Calculated properties

[GGA-PBE] ScAlN2 (scandium aluminum nitride) (C2/m, no. 12): shortest Al–X distance (X any atom) = 2.057 Å
[GGA-PBE] Al2SiO5 (C2/c, no. 15): shortest Al–X distance (X any atom) = 1.805 Å
[GGA-PBEsol] AlPO4 (P21, no. 4): shortest Al–X distance (X any atom) = 1.730 Å
[GGA-PBEsol] TaAl intermetallic (C2/m, no. 12): shortest Al–X distance (X any atom) = 2.815 Å